Computed values

PBEsol+U+V run on Fe₅O₆ (P2₁/c), element: Fe finished: mean U by linear response = 6.56 eV, mean V to the ligands by linear response = 0.77 eV, d share of the valence-band top by PBEsol+U+V = 27 %